First-principles data

GaBP2 in P3m1, (11-20) surface, 3.5 Å film; DFT-PBEsol; specific surface energy 0.55 J m⁻²
MgZn2O3 in Immm, (0 0 1) surface, t_film = 18.0 Å; DFT-PBE; specific surface energy 1.81 J m⁻²
CoAl5 in P2/m, (001) surface, 13.0 Å film; PET-OMat-S (machine-learned potential); specific surface energy 0.79 J m⁻²
t-hafnium oxide, (1 0 0) surface, t_film = 9.0 Å; DFT-r2SCAN (remark: doubtful: it includes the strain energy of another functional's geometry); specific surface energy 1.75 J m⁻²
ThCr2Si2-type BaRh2As2 in I4/mmm, (1 0 1) surface, t_film = 7.7 Å; DFT-PBEsol; specific surface energy 0.91 J m⁻²
ordered W0.5Mo0.5 in Cmmm, (0 1 0) surface, t_film = 4.5 Å; r²SCAN+rVV10 (remark: doubtful: it includes the strain energy of another functional's geometry); specific surface energy 3.43 J m⁻²
YSc2InN4 in I-4m2, (1 0 0) surface, t_film = 4.6 Å; CHGNet 0.3.0+D3(BJ) (machine-learned potential); specific surface energy 0.86 J m⁻²
rock-salt lead selenide, (1 1 0) surface, t_film = 17.4 Å; PET-OMAD-S (machine-learned potential); specific surface energy 0.39 J m⁻²